ZrTiCo2Cu2In2 (space group P-4m2) | hybrid DFT (HSE06) | theoretical energy gap 0.00 eV